non-crystalline In–Ga–Zn oxide with [In]:[Ga]:[Zn] = 4:1:1, O atom (bonded to 3 In; 2.80 Å from the defect) at an O vacancy (charge 0; the missing O was bonded to 4 In; nearest metals In at 2.0 Å, In at 2.1 Å, In at 2.5 Å, In at 2.7 Å and Ga at 3.4 Å) by HSE06 on r2SCAN geometries (remark: such values missed their lab check; a learned potential made the glass) => quadrupole coupling C_Q of ¹⁷O 5.49 MHz
gallium zinc oxide (amorphous, 5 Ga per 1 Zn), O atom (bonded to 3 Ga; 3.01 Å from the defect) at an O vacancy holding two H (charge +2; as one H on metal and a hydroxyl; the missing O was bonded to 2 Ga and 1 Zn; nearest metals Ga at 1.8 Å, Ga at 2.1 Å, Zn at 2.5 Å, Ga at 2.9 Å and Ga at 3.1 Å) by LAK on r2SCAN geometries (remark: such values missed their lab check; a learned potential made the glass) => quadrupole coupling C_Q of ¹⁷O 5.51 MHz